Computed values

| Compound | Symmetry | System | Functional | Remark | Result |
|---|---|---|---|---|---|
| monoclinic HfO2 | P21/c | La on Hf's site next to S on O's site, in its lowest form at each charge | r²SCAN | not checked against measurements | P_min (q = -1, EF at VBM), lowest principal value of the elastic dipole tensor Pij (P > 0 for expansion) 10.4 eV; P2 (principal elastic dipole components ordered P1 ≤ P2 ≤ P3, positive = expansive), q = -1, EF = E_VBM 29.2 eV; maximum principal elastic dipole, charge -1, EF − E_VBM = 0 (positive for expansion) 40.6 eV |
| self-trapped holes (a peroxide at charge +2) in amorphous In-Ga-Zn oxide (In:Ga:Zn = 2:1:2) | - | on atoms within a few Å of an O at the valence-band top, originally bonded to three Zn (1.91, 1.95, 2.22 Å) and one In (2.04 Å) | HISS | a learned potential made the glass; not checked against measurements, and a related check on crystals missed; a single hole may be bound too weakly; one site in one model | double donor level (+/2+) above Ev 1.37 eV |
| quartz (O2Si) | P3221 | substitutional F on the O site adjacent to substitutional C on the O site, total spin moment of 0 μB in the +3 charge state and 1 μB in the +2 charge state | HSE | one charge is never the lowest (negative U); the pair isn't bound at some charges; an unsure charge correction; such energies were too low in their lab check | vertical emission energy for radiative electron capture at charge state +3 5.00 eV; vertical optical ionization energy, hole to the valence band, initial charge state +3 2.82 eV |
| zinc blende InP | F-43m | P-on-In antisite defect adjacent to a P-on-In antisite defect, charge -1, spin 1/2, about C1 symmetry, nucleus: In with 4 P at 2.55 to 2.58 Å, 4.41 Å from the atom with the most spin | HSE | this charge is never the stable one | Voronoi atomic spin population ρ 0.028 electrons; s-orbital spin population in the atom's PAW sphere 0.004 electrons; site-projected net spin of p character (PAW sphere) 0.010 electrons; d contribution to the site's PAW-sphere spin magnetisation 0.004 electrons |